Simulation summary

At the r2SCAN+rVV10 level, a free-standing (110) film of 6 cation layers cut from tetragonal (P42/nmc) HfO2 (indexed on a 3.6 × 3.6 × 5.2 Å cell, in-plane lattice relaxed, with areas as cut, bare, held to its symmetry) (remark: not checked against measurements) shows an energy of the parent bulk crystal relative to the bulk monoclinic (P21/c) phase of 127.8 meV per cation.
At the hybrid DFT (HSE06) level, a substitutional silver impurity in silicon (charge -2, spin 1/2, about C1 symmetry, nucleus: Si with 3 Si at 2.32 to 2.36 Å and 1 Ag at 2.44 Å, with the most spin) shows a ∫(ρ↑ − ρ↓) dV over the atom's Voronoi cell of 0.261 electrons, a spin-up minus spin-down s occupation in the atom's PAW sphere of 0.024 electrons and an integrated p spin density inside the atomic PAW sphere of 0.096 electrons.
According to RPBE ΔSCF on r2SCAN+rVV10 geometries, a C atom (in C8H8O2Ru; bonded to O and Ru, and to 3 W of the surface; one of 2 alike) of reacted tricarbonyl(1,3-cyclohexadiene)ruthenium (split into C8H8O2Ru (on W) and CO (on W)) on adsorbate-free W(110) (adsorbed at a surface density of 0.88 × 10¹⁴ per cm²) (remark: not checked against measurements; other products may be lower) has a core-level C 1s binding-energy shift (relative to C bonded to O and Ru in gaseous Ru(chd)(CO)3, after adding the adsorbate-free surface's work function) of -3.45 eV.
At the rev-vdW-DF2 level, an ordered monolayer of the aminosilane C10H17NSi (O-H* + R-SiMe2(NMe2) → O-SiMe2R* + HNMe2, R = phenyl) on β-Si3N4(0001) with surface densities of 6.0 nm⁻² for OH and 6.0 nm⁻² for NH (2 molecules/nm², 1 per cell) (remark: not checked against measurements) shows a reaction energy per molecule relative to the uncoated surface and gas-phase molecules (negative = favorable) of -1.14 eV and an area-normalised energy of reaction between the uncoated substrate and the vapour (negative when exothermic) of -2.3 eV/nm².
According to DFT (r2SCAN), Ru(ads) on the Os2Al3-type Ru2Al3(112) surface (Al/Ru termination) (lowest-energy termination, no surface reconstruction) (remark: not checked against measurements; a lower path may exist; uses lower magnetic states in which it wasn't relaxed; this ideal face wouldn't be stable in equilibrium) has an effective attempt frequency ν* (Vineyard) for migration across [-110] of 4.9 THz and a magnitude of the imaginary frequency at the saddle point, across [-110] of 1.8 THz.
According to DFT (r2SCAN), an O atom (bonded to 2 In and 1 Ga; 3.79 Å from the defect) at an O vacancy holding two H (charge +2; as one H on metal and a hydroxyl; the missing O was bonded to 3 In; nearest metals In at 2.0 Å, In at 2.1 Å, In at 2.3 Å, Zn at 3.1 Å and In at 3.2 Å) in amorphous InGaZnO4 (remark: not checked against measurements; a learned potential made the glass; without the cell's charged background, about 0.2 eV higher per unit of positive charge; with the core hole its sign may differ) has an initial-state O 1s binding energy relative to the average for oxygen in the defect-free film of -0.36 eV and an initial-state oxygen 1s core-electron binding energy minus that of the same atom without the defect of 0.03 eV.
According to transition-state theory on RPBE//r2SCAN+rVV10, the reaction H2S(g) → SH* + H* (dissociative adsorption) at the two atoms of one dimer (bare As and bare As) on c(4×4)β reconstruction of clean GaAs(001) (the block's central dimer, A_cell = 1.28 nm²) (remark: r2SCAN+rVV10 missed its lab check on barriers) has a log10 of the number of barrier crossings per second per free site from the gas at 1 Torr, 400 °C of -8.6, a log10 of the number of barrier crossings per second per free site from the gas at 1 Torr, 550 °C of -6.5 and a log10 of the number of barrier crossings per second per free site from the gas at 1 Torr, 700 °C of -5.0.
According to harmonic transition-state theory on rev-vdW-DF2, the reaction CH2CH* + O* → C2H2* + OH* on Ru(0001) (remark: this method missed its lab check on barriers) has a log10 k_fwd (s⁻¹ per site, unit coverages) at 200 °C of -0.2, a log10 k_fwd (s⁻¹ per site, unit coverages) at 300 °C of 2.2, a log10 k_fwd (s⁻¹ per site, unit coverages) at 400 °C of 3.8 and a log10 of the backward rate constant in site⁻¹ s⁻¹ at 300 °C and unit coverages of 3.2.